Computed values

formula & case & functional & result \\
\hline
monoclinic (P21/c) HfO2 with Y on 9.38% of the cation sites and V on 9.38% of the cation sites & stress-free, one quasi-random Hf26Y3V3O64 cell & r2SCAN+rVV10 & effective number of nearest neighbors of Y 6.5; average bond length of Y 2.240 angstrom; effective number of nearest neighbors of Hf 6.5; average bond length of Hf 2.118 angstrom; effective number of nearest neighbors of V 4.5; average bond length of V 1.824 angstrom \\
polar o-ZrO2 with 12.5% of the cations replaced by Y and 3.12% of the O sites left vacant as compensation & in-plane lattice fixed to the polar phase's (001) plane at -2% biaxial strain, most stable orientation of this phase, one Zr28Y4O62 special quasirandom structure & r2SCAN+rVV10 & effective number of nearest neighbors of Y 6.8; average bond length of Y 2.291 angstrom; effective number of nearest neighbors of Zr 6.5; average bond length of Zr 2.132 angstrom; effective number of nearest neighbors of O 3.3; average bond length of O 2.143 angstrom \\